When Ta2Pd3Ag [P4mm] is calculated with rev-vdW-DF2, the density of states within about 0.2 eV of the Fermi energy is 0.571 states/eV per atom.
We ran HSE on Cs3OI [Pm-3m] and found that its conduction-band effective mass is 0.34 m_0.
We ran PBEsol+SOC on Pr2Mn4Si3Ge [Amm2] (remark: doubtful) and found that its density of states within about 0.4 eV of the Fermi energy is 1.659 states/eV per atom and its max. atomic spin moment ms is 1.679 μB.
We ran r²SCAN on ScTi2Si2 [P4/mbm] and found that its electron-phonon resistivity at 300 K is 60.5 μΩ cm.